DFT results

We ran HSE06 on the (100) surface of IrPt2B2 in C2/m (12.1 Å film) and found that its DOS within ~0.2 eV of E_F is 0.353 states/eV per atom.